First-principles data

LaAgTa2O7 in I-4m2
functional: PBEsol
calculated E_g^dir: 1.194 eV

Pd2Se3S in P21
functional: LDA
remark: doubtful
near-Fermi-level density of states (DOS, window half-width ≈ 0.4 eV): 0.242 states/eV per atom

HfZrGe2O8 in I-4, ε_biax = +3% in the (001) plane
functional: PBE
effective mass of electrons: 0.85 mₑ

K4PtNiH4 in P4/mmm, uniaxial strain ε = -3% along [110]
functional: MACE-MPA-0+D3(BJ) (machine-learned potential)
strain-induced change in total energy: 1.948 meV per atom
uniaxial stress (+ tensile, − compressive): -1.076 GPa

Sc2BN3 in P-3m1
functional: r2SCAN
atomic volume: 9.4 Å³/atom

ordered In0.25Ga0.75Se in P3m1, ε_biax = -1.5% in the (0001) plane
functional: PBE+D3(BJ)
lowest optical phonon frequency at Γ (imaginary shown as negative): 20.53 cm⁻¹

Li2TaNbO6 in R-3, ε_biax = +2% in the (0001) plane
functional: PBE
remark: doubtful
hole effective mass (harmonic mean over directions): 1.854 mₑ

HfZr2Ti2N5 in R-3m, ε_biax = -1.6% in the (0001) plane
functional: PBEsol
strain perpendicular to the (0001) plane: 1.273 %